Simulation summary

| Compound | Space group | System | measured | Theory | Remark | Result |
|---|---|---|---|---|---|---|
| GeHfO8Ti2 | Pm | neutral Hf on the Ti site (Hf_Ti) (site 1 of 2), supercell size: 24 atoms | - | PBEsol+U | - | calculated widest gap in the density of states around EF 3.490 eV; calculated HOMO-LUMO gap 3.490 eV |
| BaMg12SrZn8 | P-6m2 | - | - | HSE06 | doubtful | DOS near EF (about ±0.4 eV) 0.325 states/eV per atom |
| MnGa2O4 | I-4 | - | MnGa2O4 (spinel, Fd-3m): ordered moment 3.6 μB (for Mn, Mn2+ on tetrahedral A sites, neutron diffraction) | HSE06 | - | calculated widest gap in the density of states around EF 2.716 eV; calculated HOMO-LUMO gap 2.716 eV; max. atomic spin moment ms 4.542 μB |
| chalcopyrite zinc silicon diphosphide | I-42d | Zn-site Ru (Ru_Zn), 6.25% Ru doping | - | PBEsol+DMFT | - | largest paramagnetic-state d-shell local moment at long times 0.933 μB; maximum short-time (τ = 0) d-shell moment 1.584 μB |
| (010)-oriented Ba4I4Te surface | C2/m | film 4.9 angstroms in thickness | - | PBEsol | - | DOS near EF (about ±0.2 eV) 0.517 states/eV per atom |
| InIrY2 | P4/mmm | - | - | r2SCAN | - | E_form -0.8 eV atom⁻¹ |
| Cr2HfTa2Ti | C2/m | - | - | MS-PBEl | doubtful: it includes the strain energy of another functional's geometry | ΔE_mix vs. Imma TiTaCr and Imma HfTaCr 10.68 meV/atom |
| Hg10SSeTe8 | P1 | neutral O interstitial, 40-atom cell | - | r2SCAN | - | maximum host-atom displacement 1.020 Å |
| Ru5Al6 | C2/m | neutral Ru vacancy (site 3 of 3), 33-atom cell, Al-rich | - | r²SCAN+D3(BJ)-ATM | - | energy of formation 0.3 eV |
| Ba2NbO6Tl | I4/m | Tl-site Hg (Hg_Tl), sublattice concentration 1/4 | - | PBEsol | - | calculated HOMO-LUMO gap 0.000 eV |
| HfCo4Ag | F-43m | Ni substituting for Co, 1 in 16 | - | PET-OMat-S (machine-learned potential) | - | energy of substitution -0.3 eV |
| Nb3Rh | Fm-3m | - | - | r²SCAN+SOC | - | DOS near EF (about ±0.4 eV) 0.690 states/eV per atom |
| (11-20)-oriented CdPb2Se4Sn surface | R3m | film 10.5 angstroms in thickness | - | HSE06 | - | average nearest-neighbor distance ⟨dNN⟩ 2.745 Å; vertical distance between the film's topmost and bottommost nuclei 8.997 Å; minimum nearest-neighbour distance 2.547 Å |
| Co2FePt | P4/mmm | neutral Co on the Pt site (Co_Pt), 32 atoms per supercell, pure elements as reference | - | PBEsol | - | energy of formation 0.6 eV |
| CdHg2Mg2S8Zn3 | Pm | - | - | r2SCAN | - | average volume per atom 23 Å³/atom |
| AuY2Zn | P4/mmm | Au-site Ag (Ag_Au), sublattice concentration 1/8 | - | PBEsol | - | DOS near EF (about ±0.4 eV) 0.746 states/eV per atom |
| Hf2ZnN | R-3m | (11-20) surface, 9.6 Å film | - | HSE06 | - | electron work function 3.4 eV |
| (11-20)-oriented Al2GdSi2 surface | P-3m1 | film 4.2 angstroms in thickness | - | r2SCAN | - | electron work function 3.9 eV |
| Pd7In | Fm-3m | Ga substituting for In, 1 in 4 | - | SevenNet-l3i5 (machine-learned potential) | - | energy of substitution -0.2 eV |
| NbPtB | Cmcm | neutral B vacancy, 30-atom cell | - | r2SCAN | - | DOS near EF (about ±0.4 eV) 0.429 states/eV per atom |
| Co3Nb | - | (0001) surface slab, ~14 Å thick, outermost Co replaced by Ir | - | r2SCAN | - | electron work function 5.4 eV |
| RbAu2PSe4 | I222 | (010) surface, 12.0 Å film | - | HSE06 | - | calculated band gap 2.6 eV |
| pyrochlore Mn2O7Sc2 | - | - | - | GAM | - | max. atomic spin moment ms 3.045 μB |
| (100)-oriented Al3In2N5 surface | C2 | film 14.6 angstroms in thickness | - | HSE06 | - | E_vac − E_VBM 4.5 eV |
| (10-10)-oriented AuIn2La3Mg3 surface | P-62m | film 19.9 angstroms in thickness | - | PBEsol | - | DOS near EF (about ±0.2 eV) 1.066 states/eV per atom |
| 1T-tantalum disulphide | - | Ta-site vanadium, sublattice concentration 1/9 | - | PBEsol+SOC | - | DOS near EF (about ±0.4 eV) 0.440 states/eV per atom; net spin magnetisation per cell 1.692 μB; max. atomic spin moment ms 1.393 μB; largest absolute orbital contribution to an atom's magnetic moment 0.013 μB |
| NiTi2O5 | Cmcm | (001) surface, 14.8 Å film | - | r²SCAN+rVV10 | - | E_vac − E_VBM 5.0 eV |
| (10-10)-oriented BiKTe2 surface | R-3m | film 7.8 angstroms in thickness | - | HISS | doubtful: it includes the strain energy of another functional's geometry | surface energy per unit area 0.3 J/m^2 |
| PdTe5 | P2/m | - | - | PBEsol | - | DOS near EF (about ±0.2 eV) 0.437 states/eV per atom |
| CdHgS3Zn | P1 | Zn-site Li (Li_Zn), sublattice concentration 1/4 | - | rev-vdW-DF2 | - | energy of substitution -0.2 eV |
| brownmillerite C2A | - | - | - | SCAN+rVV10 | - | calculated widest gap in the density of states around EF 4.205 eV; calculated HOMO-LUMO gap 4.205 eV |
| (11-20)-oriented Ir2NiRu3 surface | P3m1 | film 5.4 angstroms in thickness | - | PBEsol | - | surface energy per unit area 3.5 J/m^2 |